compound & case & theory & remark & result \\
\hline
clean Ir(111) surface & etch step O2(g) → O (on 1 Ir) + O (on 3 Ir) (O2 breaking its O-O bond), 1.02 nm² surface cell & RPBE//r2SCAN+rVV10 & not checked against measurements; its electronic state is in doubt & activation energy of the reverse reaction 1.24 eV \\
adsorbate-free Si(001)-(2×1) & reaction Si3H8(g) → Si3H7* + H* (dissociative adsorption) at neighbouring atoms of two dimers in one row (bare Si and bare Si), 2.36 nm² surface cell & RPBE//r2SCAN+rVV10 & r2SCAN+rVV10 missed its lab check on barriers; other bonds change too & activation energy of the reverse reaction 2.94 eV \\
SiO2/Si0.75Ge0.25(110) strained to Si & Si dangling bond (backed by three Si, a centre of the Pb family) near the interface, 0.9 Å into the Si0.75Ge0.25 from interface 1, total charge 0, reaction: Si• + H2 → Si-H + H & r2SCAN+rVV10 & one path at one site in one model; the released atom ends up bonded, not free; the products have a lower arrangement; the same calculation in HSE06 missed its lab check & reverse reaction barrier 0.65 eV \\
normal Zn-O bond near the interface of a-Al2O3 on a-InGaZn4O7 & 0.1 Å into the amorphous InGaZn4O7 from interface 2, total charge 0, reaction: Zn-O + H2O → Zn-OH + H-O & HISS & one path at one site in one model; the bonds that change differ from those named; an end point may not be fully relaxed; more than one step, with one saddle converged; the path dips below its end; not checked against measurements & reverse reaction barrier 0.64 eV \\
V_O near the a-HfO2/a-In2O3 interface & 2.4 Å into the amorphous In2O3 from interface 1, total charge +2, reaction: H in the O vacancy + H on a nearby anion → the vacancy + H2 & HISS & one path at one site in one model; an end point may not be fully relaxed; may include a change elsewhere in the stack; not checked against measurements & reverse reaction barrier 0.42 eV \\
an O vacancy near the interface of amorphous Al2O3 on amorphous InGaZnO4 & 0.2 Å into the amorphous InGaZnO4 from interface 1, total charge +1, reaction: H in the O vacancy → the vacancy + H on a nearby anion & DFT-r2SCAN & one path at one site in one model; the products have a lower arrangement; not checked against measurements & reverse reaction barrier 1.14 eV; reaction energy ΔEr (EFS − EIS) 0.46 eV \\
a Si dangling bond (backed by two Ge and one O) near the interface of HfO2/SiO2 on Si0.75Ge0.25(001) strained to Si & 0.4 Å into the Si0.75Ge0.25 from interface 4, the lower (001) face of Si0.75Ge0.25 against SiO2, total charge 0, reaction: Si-H → bare Si + H on a nearby anion & HISS & one path at one site in one model; the products have a lower arrangement; the same calculation in HSE06 missed its lab check & reverse reaction barrier 0.10 eV; reaction energy ΔEr (EFS − EIS) 2.80 eV \\
regular network O atom close to the interface of amorphous SiO2 on amorphous InGaZnO4 & 3.3 Å into the amorphous InGaZnO4 from interface 1, total charge +1, reaction: O-H → H on another O, sought towards the channel's middle & HISS & one path at one site in one model; may include a change elsewhere in the stack; the products have a lower arrangement; not checked against measurements & reverse reaction barrier 0.57 eV; reaction energy ΔEr (EFS − EIS) -0.29 eV \\